{"compound": "amorphous InGaZnO4 cooled from the melt at 270 K/ps", "system": "Ga atom (bonded to 4 O; 3.21 Å from the defect) at interstitial H (charge -1; as a hydroxyl; nearest metals Zn at 2.5 Å, In at 2.5 Å, In at 2.7 Å, Zn at 2.7 Å and Zn at 2.8 Å)", "method": "HSE06 on r2SCAN geometries", "remark": "such values missed their lab check; a learned potential made the glass; the structure isn't a minimum in HSE06; it may ionize in a larger cell; metals trap two of the electrons, and in HSE06 such forms are almost never as stable as charge +1; includes a lasting rearrangement of the glass", "⁷¹Ga quadrupole coupling C_Q (eQV_zz/h) [MHz]": 20.3}